Simulation summary

At the r2SCAN-D4//ωB97X-D3(BJ) level, the gas-phase electron-impact dissociative ionization MoF5 + e⁻ → F⁺ + MoF4 + 2e⁻ (remark: not checked against measurements) shows an Eth (thermochemical, 0 K) of 21.87 eV.

According to r2SCAN-D4//ωB97X-D3(BJ), the gas-phase dissociative ionization e⁻ + AlH2(iBu) → AlH(iBu)⁺ + H + 2 e⁻ (remark: not checked against measurements) has an Eth (thermochemical, 0 K) of 9.62 eV.